DFT-PBEsol run on monoclinic Mg3N2O8 (P2_1/c) finished: calculated smallest direct gap = 5.066 eV
vdW-DF-cx run on monoclinic TaVO5 (P2/m), at 10 GPa finished: calculated smallest direct gap = 0.621 eV
HSE06@PBE run on trigonal In8Se5S3 (P3m1) finished: calculated smallest direct gap = 1.084 eV
DFT-HSE06 run on tetragonal Al5P4As (I-4) finished: calculated smallest direct gap = 2.675 eV
DFT-HSE06 run on LuCl3, isolated sheet finished: calculated smallest direct gap = 6.858 eV
GW (G0W0 from PBE) run on monoclinic HfPtS4 (P2/m), under biaxial strain of +1.5% in the (100) plane finished: calculated smallest direct gap = 1.797 eV
PBE+D3(BJ) run on monoclinic Ge3Si3N8 (C2), under biaxial strain of +0.8% in the (001) plane finished: calculated smallest direct gap = 3.015 eV
DFT (LDA) run on monoclinic Mg2ZnCl6 (C2/m) finished: calculated smallest direct gap = 4.468 eV
DFT-PBEsol run on Cu2ScAlO4 (C2/m) finished: calculated smallest direct gap = 2.045 eV
DFT-r2SCAN run on zircon-type BTaO4 finished: calculated smallest direct gap = 4.074 eV
DFT-HSE06 run on CdTe, under biaxial strain of +1% in the (111) plane finished: calculated smallest direct gap = 1.340 eV; vs experiment: unstrained CdTe (F-43m): band gap 1.5 eV (bulk)
PBEsol0 run on LaTaO4 (P-4m2) finished: calculated smallest direct gap = 4.816 eV
PW91 run on WTe2, isolated sheet, -1.6% in-plane uniaxial strain perpendicular to the shortest lattice vector finished: calculated smallest direct gap = 1.113 eV
r2SCAN+rVV10 run on CdGeCl6, isolated sheet finished: calculated smallest direct gap = 3.167 eV
DFT-PBEsol run on tetragonal Pb2HfSnO6 (P4mm) finished: calculated smallest direct gap = 2.602 eV
DFT (LDA) run on monoclinic HfZrO4 (Pc), under biaxial strain of +2% in the (100) plane finished: calculated smallest direct gap = 3.787 eV